## Ir7RhNi2 (space group P3m1), -3% uniaxial strain along [0001]
r²SCAN results
remark: doubtful: the average over energy may be far from the value at the Fermi level itself, and can even change the other way
electronic DOS in a window of about ±0.2 eV centered on the Fermi energy: 1.236 states/eV per atom

## Mn4FeIr3 (space group I4/mmm, No. 139)
r2SCAN-L results
electronic DOS in a window of about ±0.2 eV centered on the Fermi energy: 0.650 states/eV per atom
spin polarisation in the vicinity of the Fermi level: 88.63 %
largest atomic spin magnetic moment: 3.187 μ_B

## LiO3 (space group Imm2, No. 44), +1.2% [010]/[100] shear strain
MS0 results
electronic DOS in a window of about ±0.2 eV centered on the Fermi energy: 0.199 states/eV per atom
Fermi velocity averaged over the Fermi surface: 3.372 10⁵ m/s
strain energy per atom: 0.142 meV atom⁻¹
shear stress τ: 0.351 GPa

## Ti2Ru7 (space group Fmmm, No. 69), under uniaxial strain of +1.5% in the [001] direction, other dimensions fixed
PBEsol results
electronic DOS in a window of about ±0.2 eV centered on the Fermi energy: 1.280 states/eV per atom
strain energy per atom: 3.727 meV atom⁻¹
applied uniaxial stress (σ > 0 for tension): 5.313 GPa

## Nb2Pd3Ag (space group P4mm), on the lattice of Hf2Pd3Ag
LAK results
electronic DOS in a window of about ±0.2 eV centered on the Fermi energy: 0.671 states/eV per atom

## Ti2CuAl4 (space group R-3m), on the lattice of Pt2CuAl4
mBEEF results
electronic DOS in a window of about ±0.2 eV centered on the Fermi energy: 0.487 states/eV per atom

## YLuAu2In4 (space group Amm2, No. 38), same cell size and shape as YLuNi2In4
r²SCAN results
electronic DOS in a window of about ±0.2 eV centered on the Fermi energy: 0.349 states/eV per atom

## Hf3NiO (space group Cmcm)
HSE06 results
electronic DOS in a window of about ±0.2 eV centered on the Fermi energy: 0.441 states/eV per atom

## Ru2RhCo4Ni (space group P4/mmm)
HSE06 results
electronic DOS in a window of about ±0.2 eV centered on the Fermi energy: 0.420 states/eV per atom
spin polarisation in the vicinity of the Fermi level: -41.05 %
largest atomic spin magnetic moment: 2.138 μ_B

## Ca6In2O (space group Fm-3m, No. 225), (110)-plane biaxial strain: +2%
LDA results
electronic DOS in a window of about ±0.2 eV centered on the Fermi energy: 1.071 states/eV per atom

## NbTaCo3Ir (space group R3m, No. 160)
HSE12 results
remark: doubtful: it relaxed to a cell whose proportions differ from the given one's by over 8%
electronic DOS in a window of about ±0.2 eV centered on the Fermi energy: 0.477 states/eV per atom
spin polarisation in the vicinity of the Fermi level: 22.30 %
largest atomic spin magnetic moment: 1.993 μ_B

## Ca2Pd2Zn (space group Immm, No. 71)
r²SCAN results
electronic DOS in a window of about ±0.2 eV centered on the Fermi energy: 0.396 states/eV per atom

## Ti2MoAl3 (space group Cmmm, No. 65)
optB88-vdW results
electronic DOS in a window of about ±0.2 eV centered on the Fermi energy: 0.688 states/eV per atom

## Pt2Si3 (space group P63/mmc, No. 194), pressure: 12 GPa
PBEsol results
electronic DOS in a window of about ±0.2 eV centered on the Fermi energy: 0.256 states/eV per atom

## A15 V3Sn, (111)-plane biaxial strain: -1%
rev-vdW-DF2 results
remark: doubtful: the average over energy may be far from the value at the Fermi level itself, and can even change the other way
electronic DOS in a window of about ±0.2 eV centered on the Fermi energy: 1.593 states/eV per atom

## NiIr2Si2 (space group P-3m1), on the lattice of RuIr2Si2
LDA (VWN) results
electronic DOS in a window of about ±0.2 eV centered on the Fermi energy: 0.566 states/eV per atom

## NiAs-type AuSn, (0001)-plane biaxial strain: +2%
PBEsol results
electronic DOS in a window of about ±0.2 eV centered on the Fermi energy: 0.336 states/eV per atom
Fermi velocity averaged over the Fermi surface: 11.38 10⁵ m/s
strain energy per atom: 8.247 meV atom⁻¹
avg. in-plane stress (+ = tension): 3.000 GPa

## TiHf2TaSi4 (space group Pmmm, No. 47), uniaxially strained by -1.5% along [100]
PBEsol results
electronic DOS in a window of about ±0.2 eV centered on the Fermi energy: 0.509 states/eV per atom
strain energy per atom: 1.870 meV atom⁻¹
applied uniaxial stress (σ > 0 for tension): -2.444 GPa

## Nb4Ag3 (space group P6/mmm, No. 191)
r2SCAN+D3(BJ)-ATM results
electronic DOS in a window of about ±0.2 eV centered on the Fermi energy: 0.894 states/eV per atom

## Nb2TiGeC4 (space group P3m1, No. 156)
PBEsol results
electronic DOS in a window of about ±0.2 eV centered on the Fermi energy: 0.421 states/eV per atom
G_Hill: 46.69 GPa
VRH Young's modulus: 129.0 GPa
elastic constant C11: 269.8 GPa
elastic constant C12: 135.8 GPa
elastic constant C13: 167.9 GPa

## In4Sb3Se (space group Cmmm)
SCAN results
electronic DOS in a window of about ±0.2 eV centered on the Fermi energy: 0.490 states/eV per atom

## CrV2MoN4 (space group P-3m1, No. 164)
SCAN+rVV10 results
electronic DOS in a window of about ±0.2 eV centered on the Fermi energy: 0.343 states/eV per atom

## Bi2O2Te (space group I4/mmm, No. 139), under biaxial strain of +2.4% in the (100) plane, other dimensions fixed
r²SCAN results
electronic DOS in a window of about ±0.2 eV centered on the Fermi energy: 0.039 states/eV per atom
strain energy per atom: 11.34 meV atom⁻¹
avg. in-plane stress (+ = tension): 3.720 GPa

## Cu2SnO4 (space group C2/m, No. 12)
r²SCAN results
electronic DOS in a window of about ±0.2 eV centered on the Fermi energy: 0.140 states/eV per atom
spin polarisation in the vicinity of the Fermi level: -100 %
largest atomic spin magnetic moment: 0.649 μ_B

## Ru2Al3 (space group I4/mmm, No. 139), uniaxially strained by +1.5% along [100]
rSCAN results
remark: doubtful: the average over energy may be far from the value at the Fermi level itself, and can even change the other way
electronic DOS in a window of about ±0.2 eV centered on the Fermi energy: 0.230 states/eV per atom

## Fe4NiGa2 (space group R-3m, No. 166), under biaxial strain of +1.5% in the (0001) plane, other dimensions fixed
r²SCAN results
electronic DOS in a window of about ±0.2 eV centered on the Fermi energy: 0.502 states/eV per atom
spin polarisation in the vicinity of the Fermi level: -27.14 %
largest atomic spin magnetic moment: 2.667 μ_B
strain energy per atom: 6.336 meV atom⁻¹
avg. in-plane stress (+ = tension): 5.572 GPa

## AgCu7 (space group P-6m2, No. 187), pressure: 9 GPa
r²SCAN results
electronic DOS in a window of about ±0.2 eV centered on the Fermi energy: 0.293 states/eV per atom

## Pd2CoIn (space group P4/mmm, No. 123)
r2SCAN+SOC results
electronic DOS in a window of about ±0.2 eV centered on the Fermi energy: 0.413 states/eV per atom
largest atomic spin magnetic moment: 1.969 μ_B
largest orbital moment magnitude on any atom: 0.086 μ_B

## RuCu3Al5 (space group I-4m2, No. 119), uniaxially strained by +2.4% along [100]
OFR2 results
electronic DOS in a window of about ±0.2 eV centered on the Fermi energy: 0.485 states/eV per atom

## GdSc2ZnN (space group P4/mmm, No. 123)
LDA (VWN) results
electronic DOS in a window of about ±0.2 eV centered on the Fermi energy: 0.822 states/eV per atom
spin polarisation in the vicinity of the Fermi level: -21.80 %
largest atomic spin magnetic moment: 6.976 μ_B

## YRh2Zn3 (space group P6/mmm, No. 191)
PBEsol results
electronic DOS in a window of about ±0.2 eV centered on the Fermi energy: 0.599 states/eV per atom
G_Hill: 51.03 GPa
VRH Young's modulus: 135.9 GPa
elastic constant C11: 178.3 GPa
elastic constant C12: 98.66 GPa
elastic constant C13: 106.1 GPa

## Hf3TiCr2Si4 (space group Amm2, No. 38), uniaxially strained by +2% along [100]
HSEsol+SOC results
electronic DOS in a window of about ±0.2 eV centered on the Fermi energy: 0.247 states/eV per atom